We ran r2SCAN meta-GGA on Cd4BeS5 [I-4] (at p = 2 GPa) and found that its lattice constant a is 8.833 Å, its lattice constant c is 5.643 Å, its density is 4.668 g/cm³, its mean distance to the nearest neighbour is 2.311 Å, its shortest distance from Be to its first shell of neighbours is 2.114 Å and its longest distance from Be to its first shell of neighbours is 2.114 Å.